- reaction Co(Cp)* + H* → Co* + CpH* on Si-terminated CoSi2(111): optB88-vdW//rev-vdW-DF2 (remark: this method puts whole depositions too far uphill) reaction energy (each species adsorbed separately) 0.96 eV